A 2D sheet of S2W (+2% biaxial strain in its plane) was studied in DFT (PBEsol), where its electron affinity equals 4.17 eV.
monoclinic SSeSn (space group #8) was studied in DFT (PBEsol), where its mass per unit volume equals 5.131 g/cc, its avg. NN distance rNN equals 2.621 Å, its a-axis length equals 12.85 Å, its b equals 7.491 Å, its lattice parameter c equals 7.483 Å and its ∠(a, c) of the conventional cell equals 124.3 °.